First-principles data

When intermetallic MgNi<sub>12</sub>Al<sub>3</sub> (space group No. 123) is calculated with r2SCAN, the shear modulus is 94 GPa and the Young's modulus is 241 GPa.
We ran r2SCAN on BaPo (space group Fm-3m) and found that its volume is 46.7 Å³ per atom.
When the (101) facet of CuIn<sub>2</sub>Se<sub>4</sub> (copper indium selenide) (space group No. 82) is calculated with r²SCAN+rVV10, the surface energy is 0.51 J/m².
We ran r²SCAN+U on Al<sub>2</sub>VO<sub>5</sub> (aluminum vanadium oxide) (space group No. 15) and found that its density is 4.18 g/cm³ and its energy above competing phases is 35 meV/atom.
When intermetallic SrAg<sub>2</sub>In<sub>3</sub> (space group No. 12) is calculated with r2SCAN, the plasma energy in r2SCAN is 4.30 eV, the resistivity at 300 K of a square wire 8 nm wide in r2SCAN is 30.7 μΩ cm, the phonon-limited resistivity at 77 K by Ziman's formula in r2SCAN is 5.86 μΩ cm, the Drude lifetime of the electrons at 300 K is 10.0 fs, the rise of the phonon-limited resistivity with temperature at 300 K in r2SCAN is 0.341 % per K and the ratio of the highest to the lowest resistivity by direction in r2SCAN is 3.11.
When La<sub>2</sub>SnAs (lanthanum tin arsenide) (space group No. 63) is calculated with r²SCAN+rVV10, the density is 6.35 g/cm³, the energy above competing phases is 20 meV/atom, the cohesive energy is 5.11 eV/atom and the states at Fermi level is 0.50 per eV per atom.
When a Hf<sub>3</sub>O<sub>3</sub>N<sub>2</sub>(010) slab (space group No. 63) is calculated with r2SCAN, the surface energy is 1.29 J/m².
When HoIrSi<sub>3</sub> (holmium iridium silicide) (space group No. 107) is calculated with r²SCAN, from the optical spectrum, the plasma energy of the free electrons is 4.25 eV.